bare Ru(0001), butanethiol adsorbed, 1.01 nm² cell / optB88-vdW//r2SCAN+rVV10 (remark: not checked against measurements) / non-dissociative adsorption energy (negative if bound) -1.71 eV